Simulation summary

Task: estimate the PBEsol result for PdNi3PtCe (Imma).
Answer: theoretical density 11.41 g/cm³, nearest-neighbor distance averaged over all atoms 2.553 Å, a-axis lattice constant 8.105 Å, b 8.909 Å, lattice parameter c 4.981 Å and ⟨dNN⟩ (Ce site, 18-fold coordination) 3.136 Å

Task: estimate the r2SCAN result for Pt3Pd3Ge8 (Pm) (Pm chemical order, 75% hetero-pairs).
Answer: electronic density of states near the Fermi level (within about 0.4 eV) 0.338 states/eV per atom and energy measured from that of the P2/m ordering with an unlike-pair fraction of 100% -2.653 meV/atom

Q: What does HSE06+D3(BJ) give for HfTe (P4/nmm) (under biaxial strain of +3.6% in the (001) plane, other dimensions fixed) (remark: doubtful: it relaxed to a cell whose proportions differ from the given one's by over 8%)?
A: The calculated Eg is 0.00 eV.

Q: What does PBEsol give for CuRh8 (I4/mmm)?
A: The cell volume per atom is 13.5 Å³/atom.

Task: estimate the rev-vdW-DF2 result for Sn2MgO3 (C2/m) (-1% equibiaxial strain in (001)).
Answer: reciprocal of the direction-averaged inverse hole effective mass 1.127 m_e, elastic strain energy 1.757 meV/atom and mean in-plane normal stress in the tension-positive convention -1.397 GPa

Task: estimate the PET-OMAD-S (machine-learned potential) result for RuCrV2N4 (P3m1) (-3.6% uniaxial strain parallel to [1-100]).
Answer: elastic strain energy 16.03 meV/atom and applied uniaxial stress (σ > 0 for tension) -17.56 GPa

Q: What does SG4 give for La4AsTe7 (P-4m2)?
A: The electronic density of states near the Fermi level (within about 0.4 eV) is 0.209 states/eV per atom.

Q: What does SOGGA11 give for HgFe4Ta (F-43m)?
A: The cell volume per atom is 13.9 Å³/atom.

Q: What does rev-vdW-DF2 give for Au2SiO3 (P21/m)?
A: The theoretical density is 8.976 g/cm³, the nearest-neighbor distance averaged over all atoms is 1.812 Å, the a-axis lattice constant is 3.008 Å, the b is 12.28 Å, the lattice parameter c is 4.942 Å and the ∠(a, c) of the conventional cell is 107.6 degrees.

Task: estimate the HSE06 result for Cd4S2SeTe (C2).
Answer: theoretical density 5.229 g/cm³, nearest-neighbor distance averaged over all atoms 2.605 Å, a-axis lattice constant 8.655 Å, b 24.42 Å, lattice parameter c 6.119 Å and ∠(a, c) of the conventional cell 135.0 degrees

Task: estimate the r2SCAN result for Co2RuTa (P4/mmm) (remark: without LO-TO splitting).
Answer: maximum zone-center phonon frequency (no LO-TO splitting) 244 cm⁻¹

Q: What does r2SCAN give for Hg5Pb3Se8 (P3m1) (same cell size and shape as Pb3Hg5S8)?
A: The calculated lowest direct band-gap energy E_dir is 0.313 eV.

Q: What does r²SCAN+D3(BJ) give for epsilon-InSe (P-6m2)?
A: The Voigt–Reuss–Hill shear modulus is 15.04 GPa, the Young's modulus (Voigt–Reuss–Hill average) is 37.96 GPa, the relative energy vs. the P63/mmc polymorph is -0.22 meV/atom and the Poisson's ratio (Hill) is 0.262.

Q: What does r2SCAN give for In3As2Sb (Immm) (+3% biaxial strain in the (001) plane, other dimensions held)?
A: The nearest-neighbor distance averaged over all atoms is 2.869 Å, the shortest As nearest-neighbour distance is 2.814 Å and the longest As–neighbour distance in the first coordination sphere is 3.021 Å.

Q: What does HSE06 give for Pd6TiGe6 (P6/mmm)?
A: The magnetic moment is 0.13 μB/atom.

Q: What does revTPSS give for GaNiAgSc (P-3m1) (remark: doubtful: it includes the strain energy of another functional's geometry)?
A: The relative energy vs. the P63mc polymorph is 7.63 meV/atom.